| Formula | Symmetry | measured | Theory | Remark | Formation enthalpy [eV atom⁻¹] |
|---|---|---|---|---|---|
| Mg6NiGa2 | P-62m | - | DFT-LDA | doubtful: it includes the strain energy of another functional's geometry | -0.15 |
| UPb | Pm-3m | UPb (phase not stated): formation enthalpy -37.6 kJ/mol (298 K) | rVV10 | - | 0.25 |